ordered Cd₂Ge₀.₅Si₀.₅O₄ (P2/m, monoclinic), Si_Cd⁰ (site 1 of 2), vs. pure elements, 28 atoms/cell | MACE-MPA-0 (machine-learned potential) | formation energy -1.28 eV
Li₂TiN₂ (P3̄m1, trigonal), (112̄0) facet, 9.1-Å-thick slab | rev-vdW-DF2 | ionization energy 3.98 eV
Ba₂MgH₆ (Fm3̄m, cubic), (111) facet, 9.2-Å-thick slab | HSE06 | distance between the film's outermost nuclei 6.725 Å | shortest distance between two atoms 1.912 Å
Li₂YO₆I (R3̄, rhombohedral), Te_I, sublattice concentration 1/4 | r2SCAN | net spin moment of the cell 1 μB | largest spin moment on one atom 0.145 μB